compound; space group; functional; remark; energy of mixing from Rb2HfBr4I2 and Cs2HfBr4I2 in the C2/m structure [meV/atom]
CsRbHfBr4I2; Cm, no. 8; DFT-LDA; doubtful: it includes the strain energy of another functional's geometry; 2.655